Simulation summary

formula & symmetry & system & method & remark & result \\
\hline
NiRhP & P4/nmm & - & r2SCAN & - & electrical resistivity along the a axis at 300 K 20 μΩ cm; electrical resistivity along the c axis at 300 K 19 μΩ cm \\
LiBeN$_2$H$_5$F$_4$ (lithium hydrazinium fluoroberyllate) & Pna2$_1$ & - & r2SCAN & signs depend on the cell's orientation & frequency-doubling coefficient d$_{33}$ -0.38 pm/V; frequency-doubling coefficient d$_{32}$ -0.33 pm/V; frequency-doubling coefficient d$_{31}$ -0.13 pm/V \\
SrCuScSeS2 & Cmcm & - & HSE06 + SOC & - & intrinsic carrier concentration n$_i$ at T = 900 K 2.5e+15 cm^-3 \\
dolomite-type SrSn(BO$_3$)$_2$ & R$\bar{3}$ & at 600 K & r2SCAN & - & phonon thermal conductivity 3.8 W/m-K; lattice thermal conductivity without isotope scattering 3.8 W/m-K; lattice thermal conductivity including grain-boundary scattering (100 nm grains) 3.0 W/m-K; phonon thermal diffusivity 1.3 mm²/s; volumetric heat capacity at constant volume 2.95 MJ/(m³ K); heat-capacity-weighted mean anharmonic linewidth relative to frequency (%) 3.0 \\
LaAgO$_2$ & R$\bar{3}$m & hole transport & HSE06 + SOC & - & thermopower at 900 K for a doping level of 1e+18 cm⁻³ 866 μV K⁻¹; thermopower at 900 K for a doping level of 1e+19 cm⁻³ 668 μV K⁻¹; thermopower at 900 K for a doping level of 1e+20 cm⁻³ 469 μV K⁻¹; thermopower at 900 K for a doping level of 1e+21 cm⁻³ 271 μV K⁻¹ \\
cubic LaCuO$_3$ & - & - & r2SCAN & - & heat of formation -2.25 eV per atom \\
β-tin selenide & - & - & r2SCAN + SOC & The undoped crystal's own electrons and holes change the coefficient by 10 μV/K or more up to 10¹⁸ per cm³ at 600 K and up to 10¹⁹ at 900 K, and the second set's often at heavier doping and lower temperature too. Those values hang on the gap, and on giving electrons and holes the same relaxation time. r2SCAN usually makes a gap too narrow. HSE06 gives these bands a gap of 0.45 eV & intrinsic thermopower at 300 K with a scattering rate proportional to the density of states 324 μV K⁻¹; intrinsic thermopower at 600 K with a scattering rate proportional to the density of states 85 μV K⁻¹; intrinsic thermopower at 900 K with a scattering rate proportional to the density of states -12 μV K⁻¹ \\
InAlSb$_2$ & P$\bar{4}$m2 & - & r2SCAN+rVV10 & - & wavenumber shift per unit pressure of the highest-lying mode 6.2 cm-1/GPa; Gruneisen parameter of the highest phonon mode 1.01; minimum mode Grüneisen parameter for frequencies at or above 50 cm-1 -2.4; bulk modulus B 52 GPa \\
YV$_6$Ge$_6$ & P6/mmm & - & r2SCAN & - & ħω_p 2.4 eV; RMS Fermi speed 0.35 ×10⁶ m/s; ħω_ln 22 meV; ħω̄_2 26 meV; product λ⟨ω²⟩ of electron-phonon coupling strength and mean-square phonon energy 130 meV²; phonon energy at 50% of the integrated e-ph coupling strength λ 24 meV \\
SnPO3F & P21/c & electrons & HSE06 + SOC & - & thermopower at 900 K for a doping level of 1e+18 cm⁻³ -584 μV K⁻¹; thermopower at 900 K for a doping level of 1e+19 cm⁻³ -387 μV K⁻¹; thermopower at 900 K for a doping level of 1e+20 cm⁻³ -198 μV K⁻¹; thermopower at 900 K for a doping level of 1e+21 cm⁻³ -60 μV K⁻¹ \\
Ag$_2$MgSiS$_4$ & I$\bar{4}$ & - & r2SCAN & - & Kurtz–Perry effective second-harmonic generation coefficient d$_{KP}$ 3.83 pm/V; largest nonlinear optical coefficient d with fundamental and second harmonic polarised in the same direction 5.23 pm/V; Miller δ 0.050 pm/V \\
Ag$_3$PS$_4$ (silver thiophosphate) & Pmn2$_1$ & - & r2SCAN + SOC & - & intrinsic carrier concentration n$_i$ at T = 900 K 4e+15 cm^-3 \\
Ca$_3$Al$_2$Ge$_3$O$_{12}$ & Ia$\bar{3}$d & - & r2SCAN & - & vibrational Helmholtz free energy at 50 K 77 meV atom⁻¹; vibrational Helmholtz free energy at 100 K 76 meV atom⁻¹; vibrational Helmholtz free energy at 200 K 70 meV atom⁻¹; vibrational Helmholtz free energy at 298 K 58 meV atom⁻¹; vibrational Helmholtz free energy at 600 K -15 meV atom⁻¹; vibrational Helmholtz free energy at 1000 K -165 meV atom⁻¹ \\
SrSi$_7$N$_{10}$ & Pc & - & r2SCAN & - & heat capacity per unit mass at constant volume and 298 K 0.594 kJ/(kg K) \\
Pr$_3$Si$_6$N$_{11}$ & P4bm & - & r2SCAN & - & refractive index n$_⊥$ for polarisation normal to c 2.285; n$_c$ 2.210 \\
ErNiBC & P4/nmm & - & r2SCAN & - & V/N 11.7 Å³/atom \\
Cs$_2$MoO$_2$S$_2$ & P2$_1$/c & - & r2SCAN and r2SCAN+rVV10 & - & static ε$_r$ 6.1 \\
Zr2Pd2AlBi & I-42d, #122 & conduction electrons & r2SCAN + SOC & The undoped crystal's own electrons and holes change the coefficient by 10 μV/K or more up to 10¹⁸ per cm³ at 600 K and up to 10¹⁹ at 900 K, and the second set's often at heavier doping and lower temperature too. Those values hang on the gap, and on giving electrons and holes the same relaxation time. HSE06 gives these bands a gap of 0.68 eV & maximum power factor per unit relaxation time (PF/τ) at 300 K 12 ×10¹⁰ W/(m K² s); maximum power factor per unit relaxation time (PF/τ) at 600 K 30 ×10¹⁰ W/(m K² s); maximum power factor per unit relaxation time (PF/τ) at 900 K 51 ×10¹⁰ W/(m K² s) \\
Ga$_3$SiCN$_3$ & Pm & - & r2SCAN & - & highest LO frequency of the IR-active modes 894 cm-1 \\
LaPtIn & P$\bar{6}$2m & - & PBEsol + SOC & - & temperature coefficient of resistivity at 300 K 0.34 % per K; volume resistivity at 77 K 14 μΩ cm; ρ$_{wire}$ (8 nm, 300 K, best of three axes) 57 μΩ cm; current-weighted electron mean free path at 300 K 3.8 nm; Drude lifetime τ$_D$ at T = 300 K 8.7 fs; electronic part of the thermal conductivity at 300 K derived from the electrical resistivity via the W–F law 11 W/m-K \\
CaMg$_2$Au$_4$ & I4/mmm & - & PBEsol + SOC & - & temperature coefficient of resistivity at 300 K 0.35 % per K; volume resistivity at 77 K 2.4 μΩ cm; ρ$_{wire}$ (8 nm, 300 K, best of three axes) 28 μΩ cm; current-weighted electron mean free path at 300 K 15 nm; Drude lifetime τ$_D$ at T = 300 K 16 fs; electronic part of the thermal conductivity at 300 K derived from the electrical resistivity via the W–F law 62 W/m-K \\
CdCl2 & R-3m & - & r2SCAN+rVV10 and r2SCAN & - & strongest IR peak position 158 cm-1; intensity of the strongest IR band 305 km/mol; total IR intensity 365 km/mol; highest LO frequency of the IR-active modes 239 cm-1 \\
Ruddlesden–Popper NaLaTiO$_4$ & - & mobile electrons & HSE06 + SOC & - & thermopower at 300 K for a doping level of 1e+18 cm⁻³ -562 μV K⁻¹; thermopower at 300 K for a doping level of 1e+19 cm⁻³ -364 μV K⁻¹; thermopower at 300 K for a doping level of 1e+20 cm⁻³ -167 μV K⁻¹; thermopower at 300 K for a doping level of 1e+21 cm⁻³ -26 μV K⁻¹ \\
Mn$_6$OF$_{11}$ & Cm & - & r2SCAN+U and HSE06 & - & strongest IR peak position 292 cm-1; intensity of the strongest IR band 594 km/mol; total IR intensity 4989 km/mol; highest LO frequency of the IR-active modes 600 cm-1 \\
SrAl2Te4 & P4/nbm & - & r2SCAN+rVV10 & - & heat of formation -1.00 eV per atom \\
rhombohedral germanium telluride & - & at 300 K & r2SCAN+rVV10 & - & median heat-carrier MFP 14 nm; median velocity of the phonons responsible for heat conduction 1.7 km/s; thermal-conductivity-weighted median phonon lifetime 7.8 ps \\
LaCo$_2$As$_2$ & I4/mmm & - & r2SCAN & - & vibrational Helmholtz free energy at 50 K 31 meV atom⁻¹; vibrational Helmholtz free energy at 100 K 27 meV atom⁻¹; vibrational Helmholtz free energy at 200 K 8 meV atom⁻¹; vibrational Helmholtz free energy at 298 K -22 meV atom⁻¹; vibrational Helmholtz free energy at 600 K -156 meV atom⁻¹; vibrational Helmholtz free energy at 1000 K -393 meV atom⁻¹ \\
Cu$_2$ZnSiTe$_2$S$_2$ & C2 & mobile electrons & r2SCAN + SOC & - & largest ratio of power factor to scattering time at 300 K with a thermopower of at least 100 μV/K in magnitude 5.6 ×10¹⁰ W/(m K² s); largest ratio of power factor to scattering time at 600 K with a thermopower of at least 100 μV/K in magnitude 18 ×10¹⁰ W/(m K² s); largest ratio of power factor to scattering time at 900 K with a thermopower of at least 100 μV/K in magnitude 42 ×10¹⁰ W/(m K² s) \\
Sr$_4$Sn$_4$O$_{11}$ & P1 & - & r2SCAN & signs depend on the cell's orientation & piezoelectric tensor component e$_{31}$ 0.29 C m⁻²; piezoelectric tensor component e$_{32}$ -0.16 C m⁻²; piezoelectric tensor component e$_{33}$ 0.55 C m⁻²; piezoelectric tensor component e$_{34}$ 0.07 C m⁻²; piezoelectric tensor component e$_{35}$ 0.06 C m⁻²; piezoelectric tensor component e$_{36}$ -0.68 C m⁻² \\
BaPd$_5$ & P6/mmm & - & r2SCAN & - & a-axis CTE at 300 K 13.0 ×10⁻⁶ K⁻¹; coefficient of linear thermal expansion (CLTE) parallel to b at 300 K 13.0 ×10⁻⁶ K⁻¹; linear thermal expansion coefficient along the c axis at 300 K 11.8 ×10⁻⁶ K⁻¹ \\
BN (boron nitride) & Fmm2 & hole transport & r2SCAN + SOC & - & thermopower at 600 K for a doping level of 1e+18 cm⁻³ 657 μV K⁻¹; thermopower at 600 K for a doping level of 1e+19 cm⁻³ 459 μV K⁻¹; thermopower at 600 K for a doping level of 1e+20 cm⁻³ 266 μV K⁻¹; thermopower at 600 K for a doping level of 1e+21 cm⁻³ 111 μV K⁻¹ \\
arsenopyrite-type FeAsTe & - & at 600 K & r2SCAN & - & frequency ω at which the normalized cumulative κ$_L$ of 100 nm grains reaches 50% 86 cm-1; frequency ω at which the normalized cumulative κ$_L$ of 100 nm grains reaches 90% 170 cm-1 \\